We ran a mean-field microkinetic model on r²SCAN+rVV10//rev-vdW-DF2 (worse than guessing on published processes) on thermal atomic layer deposition of Ir on Ir(111) using Ir(CH2CHCH2)3, O2 and H2, pulsed in that order (doses: 10 Pa for 2 s then 100 Pa for 10 s then 100 Pa for 10 s, with 5 s purges) (remark: this model missed its lab check; the precursor already loosens a ligand as it lands; the model has no sink for the precursor's carbon, so any that stays limits growth; self-limited growth) and found that its net growth per cycle of iridium at a deposition temperature of 200 °C is 1.6 atoms/nm² and its net growth per cycle of iridium at a deposition temperature of 300 °C is 2.0 atoms/nm².